First-principles data

We ran HSE on thallium tantalum selenide (I-43m, No. 217) and found that its theoretical Eg^dir is 2.78 eV.
We ran r²SCAN on tungsten oxytribromide (C2/m, No. 12) (remark: without LO-TO splitting) and found that its highest Γ-point phonon frequency is 506 1/cm.
When Ba2MgUO6 (Fm-3m) is calculated with r²SCAN, the formation enthalpy is -3.31 eV atom⁻¹. Experiment gives it a formation enthalpy of -3245.9 kJ/mol (298.15 K).
We ran r²SCAN on K2BaBiH (P4/mmm) and found that its formation enthalpy is -0.67 eV atom⁻¹.
We ran r²SCAN on Cs2O3Po (P21/c, No. 14) and found that its theoretical Eg^dir is 3.59 eV.
We ran r2SCAN+rVV10 on H6MgSr2 (P-3m1, No. 164) and found that its mh* along the heaviest direction is 2.11 m_0, its separation ΔE between the top valence band and the next lower band at the hole band edge is 1.08 eV, its minimum CB to CB+1 separation ΔE_min around the CBM is 0.91 eV and its smallest separation ΔE_min to the next band for near-edge hole states is 0.29 eV.
We ran r²SCAN on NiPV (P-62m, No. 189) and found that its formation enthalpy is -0.81 eV atom⁻¹.
We ran Boltzmann equation in r2SCAN on RbS2Sc (R-3m, No. 166) (temperature: 300) and found that its κl,avg (300 K, phonon BTE, r2SCAN) is 4.62 W/(m·K), its smallest principal value of the lattice thermal conductivity tensor at room temperature calculated with the r²SCAN functional is 3.69 W/(m·K), its κph anisotropy (most conductive over least conductive direction) at room temperature in r2SCAN is 1.4, its mode-averaged phonon linewidth normalized by frequency at room temperature with the r2SCAN meta-GGA is 2.0 % and its ratio of coherence conductivity κc to total lattice thermal conductivity κL at room temperature (BTE with the r2SCAN functional) is 2 %.
We ran PBEsol, from the optical spectrum on Hg2NaSr (Fm-3m, No. 225) (wavelength: 800, thickness: 10) and found that its Drude plasma frequency is 5.63 eV.
We ran HSE on AgCu2PSSe3 (Pmn21, No. 31) and found that its theoretical band-gap energy is 1.50 eV.
We ran r2SCAN+rVV10 on K3NaO (Pm-3m, No. 221) and found that its formation enthalpy is -0.59 eV atom⁻¹.
We ran a calculation of effective masses (r2SCAN on HSE06's structure, without spin-orbit coupling) on NaNbO2 (P-6m2, No. 187) and found that its mh* along the lightest direction is 0.64 m_0, its mh* along the heaviest direction is 1.05 m_0, its density of states effective mass of holes mdh is 0.73 m_0, its separation ΔE between the top valence band and the next lower band at the hole band edge is 3.00 eV and its smallest separation ΔE_min to the next band for near-edge hole states is 3.00 eV.
When AlGeLiO4 (R3, No. 146) is calculated with r2SCAN+rVV10, the total magnetic moment per atom is 0.00 μB per atom.
We ran r2SCAN+rVV10 on Ag2GaISe2 (Cc, No. 9) and found that its ΔE vs. competing phases is 59 meV/atom.
When RbSbO2 (C2/c) is calculated with r2SCAN with independent particles and HSE06's gap, the ε∞ (IPA) is 3.51, the Abbe number Vd is 20.1, the polarization anisotropy of the absorption onset is 0.96 eV and the absorption coefficient at 589 nm is 0.00 per μm.
When Rb2Sr(TeO3)2 (P-3) is calculated with r²SCAN, the total magnetic moment per atom is 0.00 μB per atom.
We ran HSE06+D3 on mercury indium selenide (P21/m, No. 11) and found that its formation enthalpy is -0.53 eV atom⁻¹.
When F2NZr2 (P-3m1, No. 164) is calculated with a learned potential, on a structure that the potential relaxed and DFT didn't, the V_MLIP (MLIP-relaxed geometry, not DFT-relaxed) is 12.68 Å^3/atom, the energy of formation ΔEf from a machine-learned interatomic potential at the geometry optimized with that potential rather than DFT is -2.598 eV atom⁻¹ and the ML-potential decomposition energy (negative if stable, structure relaxed by the potential and not by DFT) is 179 meV/atom.
When GeIn7IrO8 (F-43m, No. 216) (temperature: 300) is calculated with Boltzmann equation in PET-MAD, on a structure that the potential relaxed and DFT didn't, the Tr(κL)/3 at room temperature (BTE, ML interatomic potential) is 6.77 W/(m·K), the BTE-calculated κ_latt in the direction of easiest heat flow at room temperature (ML interatomic potential) is 6.77 W/(m·K), the smallest eigenvalue of κ_lat (ML potential, phonon BTE, T = 300 K) is 6.77 W/(m·K), the max/min LTC anisotropy at room temperature (MLIP-BTE) is 1.00, the direction-averaged LTC in the isotopically pure limit at room temperature (MLP-based phonon BTE) is 6.78 W/(m·K) and the mean relative phonon linewidth at room temperature (BTE, machine-learning potential) is 2.9 %.
When Na4SrBi2 (R-3m) is calculated with HSE, the theoretical band-gap energy is 0.43 eV.
When Bi2BrSe (R-3m, No. 166) is calculated with r2SCAN+rVV10, the volume per atom is 33.2 Å^3/atom.
We ran r²SCAN on RuTeTi (F-43m, No. 216) and found that its volume per atom is 18.9 Å^3/atom.
We ran r2SCAN+rVV10 on potassium pentafluoroaluminate (P4/mmm, No. 123) and found that its calculated density is 2.66 g/cm^3 and its cohesive energy (E_coh) is 4.81 eV atom⁻¹. When K2AlF5 (K2AlF5-2, orthorhombic Pbcn) is measured, the density is 2.959 g/cm³ (single crystal, 293 K, X-ray density, single-crystal X-ray diffraction).
We ran r²SCAN on ThOS (P4/nmm) and found that its mh* along the heaviest direction is 0.98 m_0, its density of states effective mass of holes mdh is 1.37 m_0, its separation ΔE between the top valence band and the next lower band at the hole band edge is 0.02 eV and its smallest separation ΔE_min to the next band for near-edge hole states is 0.00 eV.